Computed values

We ran r2SCAN+SOC on Y3Ag3Al7Ge (P1) (far pair) (remark: doubtful: it includes the strain energy of another functional's geometry) and found that its pair interaction energy E_int (negative values indicate attraction) is 0.079 eV.
We ran DFT (LDA) on In2SbSe (P4/mmm) and found that its mean density of states in a window of roughly ±0.2 eV centred on EF is 0.341 states/eV per atom and its mean Fermi velocity ⟨vF⟩ is 9.400 10⁵ m/s.
We ran DFT (r2SCAN) on Ba4As2Se (No. 227) and found that its heat of formation is -1.56 eV/atom.
We ran DFT (PBEsol) on Ca4CdO5 (No. 12) and found that its electron band mass is 0.41 m_e.
When Bi2Zn2Ca (No. 164) is calculated with DFT (PBEsol), the softest optical mode frequency at q = 0 (negative if unstable) is 27.35 1/cm.
We ran DFT (LDA) on RhCu2I6 (No. 148) and found that its mean density of states in a window of roughly ±0.4 eV centred on EF is 0.823 states/eV per atom.
We ran r2SCAN+D3(BJ) on Bi at the Se position (BiSe) in Zn3S2Se (No. 115) (1-in-8 replacement) and found that its theoretical ε(lowest unoccupied) − ε(highest occupied) is 0.000 eV.
We ran SevenNet-l3i5+D3(BJ) (machine-learned potential) on the (001) surface of KZrF5 (Immm) (9.1 Å film) and found that its surface energy γ is 0.26 J/m².
When a neutral As interstitial (As_i) in Ga6P2As3Sb (No. 25) (vs. pure elements, 24 atoms/cell) is calculated with MACE-MPA-0+D3(BJ) (machine-learned potential), the formation energy E_f is 2.30 eV.
We ran r2SCAN+rVV10 on Bi2CoScZr2Hf3 (No. 40) and found that its heat of formation is -0.37 eV/atom.
We ran hybrid DFT (HSE06) on a (11-20)-oriented surface of lutetium sesquitelluride (Lu2Te3) (No. 148) (3.7 Å thick layer) and found that its surface energy γ is 0.61 J/m².
We ran MACE-MPA-0 (machine-learned potential) on a 2D slab of HfSe5 (No. 63) (1L) (remark: doubtful: it includes the strain energy of another functional's geometry) and found that its heat of formation is -0.61 eV/atom.
When ordered Ga0.5Al0.5As (No. 8) is calculated with DFT (PBEsol), the lattice parameter a is 7.487 Å, the lattice parameter b is 12.29 Å and the unit-cell parameter c is 3.701 Å.
When Al4Pt2RhRu (No. 99) is calculated with DFT (PBEsol), the mean density of states in a window of roughly ±0.4 eV centred on EF is 0.288 states/eV per atom.
We ran optB88-vdW on a 2D slab of WNbS2Se2 (No. 12) (2-layer) and found that its mean density of states in a window of roughly ±0.2 eV centred on EF is 0.537 states/eV per atom.
We ran hybrid DFT (HSE06) on a (110)-oriented surface of Ga2GeTe (No. 122) (4.2 Å thick layer) and found that its theoretical bandgap is 1.69 eV.
We ran DFT (LDA) on a (100)-oriented surface of MnSrSi (No. 129) (3.9 Å thick layer) and found that its E_vac − EF is 3.66 eV.
We ran DFT (PBEsol) on Co at the Ni position (CoNi) (site 2 of 3) in Ni6Sb (No. 123) (1-in-24 replacement) and found that its substitutional energy is -0.03 eV.
We ran DFT (r2SCAN) on a (110)-oriented surface of ordered Zr0.8Ti0.2N (No. 87) (15.1 Å thick layer) and found that its E_vac − EF is 2.24 eV.
We ran r2SCAN+D3(BJ)-ATM on a (10-10)-oriented surface of RhHfAs (No. 189) (5.7 Å thick layer) and found that its surface energy γ is 2.16 J/m².
When the (010) surface of LaIrIn2 (Cmcm) (10.2 Å film) is calculated with PET-OMat-S (machine-learned potential), the surface energy γ is 0.70 J/m².
We ran optPBE-vdW on a (001)-oriented surface of Bi2La3Te (No. 71) (13.8 Å thick layer) and found that its E_vac − EF is 3.57 eV.
When U2SbN2 (No. 139) is calculated with DFT (LDA), the mean density of states in a window of roughly ±0.2 eV centred on EF is 1.738 states/eV per atom, the spin polarisation near the Fermi level is 93.77 % and the largest local spin magnetic moment μ_spin is 1.137 μB.
When Pb at the Al position (PbAl) (8-fold site) in Al3Rh2Ru (No. 123) (1-in-12 replacement) is calculated with hybrid DFT (HSE06), the mean density of states in a window of roughly ±0.4 eV centred on EF is 0.155 states/eV per atom.
When Zr6N5 (No. 12) is calculated with DFT (PBEsol), the mean density of states in a window of roughly ±0.4 eV centred on EF is 0.361 states/eV per atom, the Hill-averaged shear modulus GH is 127.9 GPa, the isotropic Young's modulus in the Voigt–Reuss–Hill (VRH) scheme is 323.6 GPa, the isotropic Poisson ratio (VRH) is 0.265, the speed of sound (longitudinal, polycrystalline) is 7.446 km s⁻¹ and the vt (polycrystal) is 4.211 km s⁻¹.
We ran DFT (r2SCAN) on a neutral missing Sc atom (VSc) in MnSc2TeO8 (No. 65) (24-atom supercell) and found that its mean outward NN displacement Δr around the defect is 0.095 Å and its largest atomic shift in the host crystal is 0.262 Å.
When Sn at the Ge position (SnGe) in A15 Cr3Ge (1-in-8 replacement) is calculated with DFT (PBEsol), the substitutional energy is 1.74 eV.
We ran r2SCAN+D3(BJ) on a sheet of BiTeSe4 (P2/m) (4 layers) and found that its mean density of states in a window of roughly ±0.2 eV centred on EF is 0.521 states/eV per atom.
We ran hybrid DFT (HSE06) on Pd at the Pt position (Pd_Pt) in InPtV6 (No. 200) (1-in-4 replacement) and found that its mean density of states in a window of roughly ±0.4 eV centred on EF is 0.744 states/eV per atom.
We ran DFT (r2SCAN) on TiZnBaSe4 (No. 125) and found that its volume is 29.8 Å³/atom.
We ran SevenNet-0 (machine-learned potential) on a (100)-oriented surface of ZnNiPtTi (No. 119) (5.7 Å thick layer) and found that its surface energy γ is 1.22 J/m².
We ran DFT (r2SCAN) on a (11-20)-oriented surface of SnRuMg2 (No. 194) (9.1 Å thick layer) and found that its mean density of states in a window of roughly ±0.2 eV centred on EF is 0.438 states/eV per atom.